DFT results

one Cs atom on free-standing monolayer 1H-WS2 with one S vacancy in the upper face; r2SCAN+rVV10 (remark: not checked against measurements); penetration barrier from above, relative to the landing site 13.47 eV; bottom-to-top penetration barrier (Eb) from the as-landed adsorbed state 13.05 eV
one Li atom on suspended single-layer h-BN with a 21.8° tilt GB made of 5-7 rings, N-N bonded; rev-vdW-DF2 on r2SCAN+rVV10 geometries (remark: not checked against measurements; from below, a trap on the path costs more to leave); penetration barrier from above, relative to the landing site 1.49 eV; bottom-to-top penetration barrier (Eb) from the as-landed adsorbed state 1.55 eV
Y adatom on a free-standing 1H-WS2 monolayer with a nearest-neighbour S divacancy in the top layer; HSE06+rVV10 on r2SCAN+rVV10 geometries (remark: not checked against measurements); penetration barrier from above, relative to the landing site 5.96 eV; bottom-to-top penetration barrier (Eb) from the as-landed adsorbed state 3.34 eV
single Mo atom on unsupported pristine trigonal-prismatic (1H) monolayer MoS2 at 4% equibiaxial tensile strain; RPBE on r2SCAN+rVV10 geometries (remark: not checked against measurements; may not be converged; a trap on the path costs more to leave; assumes that the spin changes freely); through-sheet diffusion barrier from where the atom lands 0.12 eV
one Cs atom on free-standing graphene with a four-atom hole (one C and its three neighbours) whose 6 rim atoms each carry one H; RPBE on r2SCAN+rVV10 geometries (remark: not checked against measurements); through-sheet diffusion barrier from where the atom lands 3.07 eV
one Au atom on suspended single-layer 1H-WS2 containing one W vacancy; RPBE on r2SCAN+rVV10 geometries (remark: not checked against measurements; may not be converged; leaving the opening costs more); through-sheet diffusion barrier from where the atom lands 0.29 eV
single Na atom on free-standing graphene with an O-doped divacancy (4 rim C atoms replaced by O); rev-vdW-DF2 on r2SCAN+rVV10 geometries (remark: not checked against measurements); through-sheet diffusion barrier from where the atom lands 0.99 eV
one Re atom on free-standing monolayer 1T-PtSe2 with one Se vacancy in the upper face; HSE06+rVV10 on r2SCAN+rVV10 geometries (remark: not checked against measurements; from below, a trap on the path costs more to leave); penetration barrier from above, relative to the landing site 2.12 eV; bottom-to-top penetration barrier (Eb) from the as-landed adsorbed state 1.21 eV